zinc-blende CdTe, I_Te center, charge +1, atom: Te with 4 Cd at 2.79 to 2.86 Å, 4.7 Å from the defect
functional: r2SCAN ΔSCF
remark: such values missed their lab check, which had only other elements
change in tellurium 3d binding energy from its perfect-crystal value: 0.31 eV
initial-state term of ΔEB(Te 3d) (defective minus perfect crystal): 0.30 eV
final-state contribution to the Te 3d core-level shift relative to the perfect crystal: 0.01 eV